When a stepped Au(100) surface with a single Zr adatom at a close-packed step is calculated with DFT-PBEsol (remark: the same calculation in r2SCAN+rVV10 missed its lab check on barriers; the adatom is metastable, as it's lower once it enters or rearranges the surface), the step-edge diffusion barrier (hopping along the step's foot) is 0.461 eV.
When one adsorbed Al atom at a B-type step (triangular microfacet) of Al(111) with an alternating Al–Co step edge is calculated with RPBE (remark: the same calculation in r2SCAN+rVV10 missed its lab check on barriers; the adatom is metastable, as it's lower once it enters or rearranges the surface; the adatom is partly embedded, or the surface buckles under it; the clean slab's structure differs between functionals; the added element's arrangement is assumed), the step-edge diffusion barrier (hopping along the step's foot) is 0.799 eV.